Computed values

compound, space group, system, method, result, experimental value
pyrite-type PtAs2, -, -, PBEsol, unit-cell edge length a 5.983 Å; ρ 10.70 g cm⁻³; mean nearest-neighbour distance 2.450 Å; Pt–neighbour distance averaged over the 6 closest atoms 2.496 Å, "a = 5.968 Å (pyrite, 298 K, X-ray diffraction), density = 10.78 g/cm³ (sperrylite, single crystal, calculated from X-ray cell)"
Mg2SeTe, "R-3m, No. 166", at 2 GPa, r2SCAN, unit-cell edge length a 3.993 Å; c-axis length 19.58 Å; ρ 4.701 g cm⁻³; mean nearest-neighbour distance 2.794 Å; minimum distance from Te to its nearest neighbors 2.890 Å; largest Te–ligand distance in the first coordination shell 2.890 Å, -
AlBN2, "P3m1, No. 156", -, PBEsol, unit-cell edge length a 2.851 Å; c-axis length 4.669 Å; ρ 3.324 g cm⁻³; mean nearest-neighbour distance 1.641 Å; minimum distance from B to its nearest neighbors 1.518 Å; largest B–ligand distance in the first coordination shell 1.518 Å, -
NiAgZn5, "P4/mmm, No. 123", -, r2SCAN, unit-cell edge length a 4.164 Å; c-axis length 5.934 Å; ρ 7.963 g cm⁻³; mean nearest-neighbour distance 2.508 Å, -